Calculated properties

Ho-Ni-Be compound HoNi3Be2 (P6/mmm); Meep, on r2SCAN; wire-grid polarisation extinction ratio for 248 nm light: 20.4 dB; optical transmission through the wire-grid polarizer (WGP) at 248 nm: 45 %
Ca-Au compound Ca6Au (P21/m); Meep, on r2SCAN; wire-grid polarisation extinction ratio for 248 nm light: 9.4 dB; optical transmission through the wire-grid polarizer (WGP) at 248 nm: 45 %
shandite Rh3Sn2S2 (R-3m); Meep, on r2SCAN+rVV10; wire-grid polarisation extinction ratio for 248 nm light: 28.8 dB; optical transmission through the wire-grid polarizer (WGP) at 248 nm: 46 %
double perovskite Mn2CrSbO6; Meep, on r2SCAN+U with the gap of HSE06; wire-grid polarisation extinction ratio for 248 nm light: 5.5 dB; optical transmission through the wire-grid polarizer (WGP) at 248 nm: 82 %
CdI2-type HfTe2; Meep, on r2SCAN+D4; wire-grid polarisation extinction ratio for 248 nm light: 39.7 dB; optical transmission through the wire-grid polarizer (WGP) at 248 nm: 43 %
magnesium nickel telluride (MgNiTe2) (P-3m1); Meep, on r2SCAN with the gap of HSE06; wire-grid polarisation extinction ratio for 248 nm light: 45.6 dB; optical transmission through the wire-grid polarizer (WGP) at 248 nm: 38 %
platinum tin sulfide (PtSnS) (P213); Meep, on r2SCAN with the gap of HSE06; wire-grid polarisation extinction ratio for 248 nm light: 31.1 dB; optical transmission through the wire-grid polarizer (WGP) at 248 nm: 46 %
Ga2 Li1 Mg1 Ni1 Zn1 (P3m1); Meep, on r2SCAN; wire-grid polarisation extinction ratio for 248 nm light: 19.3 dB; optical transmission through the wire-grid polarizer (WGP) at 248 nm: 51 %
La1 O1 Sb1 Zn1 (P4/nmm); Meep, on r2SCAN with the gap of HSE06; wire-grid polarisation extinction ratio for 248 nm light: 27.7 dB; optical transmission through the wire-grid polarizer (WGP) at 248 nm: 49 %
Pd-Mn-In compound Pd2MnIn (Fm-3m); Meep, on r2SCAN; wire-grid polarisation extinction ratio for 248 nm light: 23.3 dB; optical transmission through the wire-grid polarizer (WGP) at 248 nm: 44 %
CoPt2 (I41/amd); Meep, on r2SCAN; wire-grid polarisation extinction ratio for 248 nm light: 20.2 dB; optical transmission through the wire-grid polarizer (WGP) at 248 nm: 45 %
Ruddlesden-Popper Sr2CoO4; Meep, on r2SCAN; wire-grid polarisation extinction ratio for 248 nm light: 9.9 dB; optical transmission through the wire-grid polarizer (WGP) at 248 nm: 61 %